| Formula | System | Method | Remark | Result |
|---|---|---|---|---|
| β-Si3N4(0001) with 6.0 NH2 and 6.0 NH per nm² | Si atom (in C4H12N2Si; bonded to 2 N, and to N of the surface) of the adsorbed product of the step N-SiH(NMe2)2* + H → N-Si(NMe2)2* + H2 (earlier: SiH(NMe2)3 binds at N-H and loses NMe2 as HNMe2), coverage 0.67 per nm² | PBEsol ΔSCF on r2SCAN+rVV10 geometries | its lab check passed, but had no case like this; the product may have lower forms | Si 2p3/2 core ionization energy (relative to the vacuum level of the surface with no adsorbate, calibrated using one experimental peak) 104.61 eV; ΔE_B(Si 2p3/2) relative to the substrate line 0.06 eV |
| Si₀.₅Ge₀.₅(100)-(2×1):Cl with one Cl per dimer atom | surface Si atom (bonded to Si and 2 Ge, and to C of the adsorbate; 2.0 Å below the adsorbate-free surface's top heavy atom) beside reacted MgCp2 (turned into C10H10ClMg (with Cl from the slab, on Cl and Si)), adsorption density 0.82 nm⁻² | r2SCAN ΔSCF on r2SCAN+rVV10 geometries | its lab check passed, but had no case like this; one random arrangement of the alloy; other products may be lower | Si 2p3/2 core ionization energy (relative to the vacuum level of the surface with no adsorbate, calibrated using one experimental peak) 105.48 eV; ΔE_B(Si 2p3/2) relative to the substrate line 0.17 eV; Si 2p3/2 initial-state shift vs. the substrate line -0.03 eV; relaxation contribution to the Si 2p3/2 chemical shift with respect to the substrate peak 0.20 eV |